Calculated properties

Zn3InAlO6 [R3m]; DFT (r2SCAN); EFG tensor eigenvalue Vzz for In 6.05 ×10²¹ V/m²; indium electric field gradient (EFG) asymmetry parameter 0.00; magnitude of the In quadrupole coupling constant 113 MHz; In NQR frequency ν_NQR (highest line) 18.8 MHz; EFG tensor eigenvalue Vzz for Al -2.53 ×10²¹ V/m²; aluminum electric field gradient (EFG) asymmetry parameter 0.00
BaCeCuS₃ [Cmcm]; r2SCAN+rVV10; EFG tensor eigenvalue Vzz for Ba 3.30 ×10²¹ V/m²; barium electric field gradient (EFG) asymmetry parameter 0.26; magnitude of the Ba quadrupole coupling constant 18.8 MHz; Ba NQR frequency ν_NQR (highest line) 9.51 MHz; EFG tensor eigenvalue Vzz for Cu -1.87 ×10²¹ V/m²; copper electric field gradient (EFG) asymmetry parameter 0.19
MnAu₆In₂ [P4₂/mnm]; DFT (r2SCAN); EFG tensor eigenvalue Vzz for Mn 1.94 ×10²¹ V/m²; manganese electric field gradient (EFG) asymmetry parameter 0.81; magnitude of the Mn quadrupole coupling constant 15.4 MHz; Mn NQR frequency ν_NQR (highest line) 4.22 MHz
SrBe₆ON₄ [C2/c]; DFT (r2SCAN); EFG tensor eigenvalue Vzz for Sr 4.89 ×10²¹ V/m²; strontium electric field gradient (EFG) asymmetry parameter 0.84; magnitude of the Sr quadrupole coupling constant 36.0 MHz; Sr NQR frequency ν_NQR (highest line) 5.65 MHz; EFG tensor eigenvalue Vzz for O 2.42 ×10²¹ V/m²; oxygen electric field gradient (EFG) asymmetry parameter 0.73